First-principles data

HSE06 on r2SCAN geometries predicts that an O atom (bonded to 1 In and 3 Zn; 3.48 Å from the defect) at an O vacancy (charge 0; the missing O was bonded to 1 In and 2 Zn; nearest metals Zn at 1.4 Å, In at 1.7 Å, Zn at 1.8 Å, In at 3.2 Å and Zn at 3.5 Å) in amorphous InGaZnO4 generated with a cooling rate of 270 K/ps (remark: such values missed their lab check; a learned potential made the glass; the structure isn't a minimum in HSE06) has a ¹⁷O QCC (C_Q) of 3.42 MHz.